[r2SCAN] HfTiN in Cmmm: elastic constant (C11) = 371 GPa, elastic constant (C12) = 110 GPa, elastic constant (C13) = 96.4 GPa, elastic constant (C22) = 422 GPa, elastic constant (C23) = 119 GPa, elastic constant (C33) = 433 GPa
[r2SCAN] Ag2Pd5La5 in C2/m, monoclinic: states at the Fermi level = 0.61 per eV per atom
[r2SCAN] AlLa2 in Pnma, orthorhombic: states at the Fermi level = 0.76 per eV per atom
[r2SCAN] Pt8MgCa3 in R3m, rhombohedral: interband ε2 (0.5 eV) = 80, interband ε2 (0.75 eV) = 45, interband ε2 (1 eV) = 31, interband ε2 (1.25 eV) = 37, interband ε2 (1.5 eV) = 23, interband ε2 (2 eV) = 17
[r2SCAN+rVV10] MgTe in R3m, rhombohedral: shear modulus = 12.8 GPa, Young's modulus = 34.6 GPa, Poisson ratio = 0.35, density = 3.78 g/cm³, hydrostatic bulk modulus = 38.5 GPa, universal anisotropy index = 0.26; vs observed: MgTe (wurtzite, P63mc): density 3.85 g/cm³
[r2SCAN] Sn4Cu3PdSr2 in P-4m2, tetragonal: width of hyperbolic range = 0.00 eV, mean interband ε2 from 800 to 2500 nm = 33
[r2SCAN] Cu2Co7Y3 in R-3m, rhombohedral: states at the Fermi level = 0.47 per eV per atom
[r2SCAN+rVV10] KO2F2 in C2/m, monoclinic: quadrupole coupling size (O) = 8.54 MHz, highest NQR line (O) = 2.43 MHz, field gradient Vzz (F) = 11.6 ×10²¹ V/m², field gradient's asymmetry (F) = 0.08
[r2SCAN] AlY2SiC in P21/m, monoclinic: mean interband ε2 from 800 to 2500 nm = 13
[r2SCAN] BaMg10Au2 in Fmmm: theoretical band gap with spin-orbit coupling = 0.00 eV
[r2SCAN+U] CuCrP2O8 in P21/m, monoclinic: elastic constant (C11) = 165 GPa, elastic constant (C12) = 24.2 GPa, elastic constant (C13) = 55.4 GPa, elastic constant (C22) = 170 GPa, elastic constant (C23) = 22.7 GPa, elastic constant (C33) = 174 GPa
[r2SCAN] Ag3SrBa in Cmcm, orthorhombic: formation energy = -0.28 eV per atom
[HSE06] PbNi2GeO6 in R3: theoretical least direct gap = 1.65 eV, theoretical band gap with spin-orbit coupling = 1.61 eV
[r2SCAN] Ca2IrPtSn4 in Amm2: plasma frequency = 4.04 eV, rms Fermi velocity = 6.35 ×10⁵ m/s, resistivity times mean free path = 20.5 ×10⁻¹⁶ Ω m², lowest plasma frequency = 3.71 eV, highest plasma frequency = 4.20 eV, resistivity times mean free path along best axis = 17.7 ×10⁻¹⁶ Ω m²
[r2SCAN] BiGa3Pd4Sr2 in P-4m2, tetragonal: mean Bader charge (Sr) = 1.43 e, mean Bader charge (Pd) = -0.84 e, mean Bader charge (Ga) = 0.18 e, mean Bader charge (Bi) = -0.04 e
[r2SCAN+rVV10 shifted to the HSE06 gap] CdSbO2F in P21/m, monoclinic: refractive index at long wavelengths = 1.99, electronic permittivity = 3.97, refractive index at 589 nm = 2.06, birefringence at long wavelengths = 0.102, birefringence at 589 nm = 0.112, Abbe number = 20